First-principles data

DFT-r2SCAN gives ordered Sn3.5Ge1.5Pb in No. 156 a density of states within about 0.4 eV of the Fermi energy of 0.121 states/eV per atom and a frequency of the highest optical mode at Γ in the computed cell of 239.0 1/cm. r2SCAN-L predicts that Ca2Ni2Ga in C2/m has a density of states within about 0.4 eV of the Fermi energy of 0.571 states/eV per atom.